Simulation summary

1. Ti2FeIr2PdAl2 (P-4m2): SevenNet-l3i5 (machine-learned potential) (remark: without LO-TO splitting) highest phonon wavenumber at q = 0 (without LO–TO splitting) 316 cm-1
2. ordered In0.25Al0.75N (Amm2), +3% (001) biaxial strain, out-of-plane dimension fixed: r²SCAN energy relative to the unstrained structure 25.15 meV/atom, mean in-plane normal stress in the tension-positive convention 11.13 GPa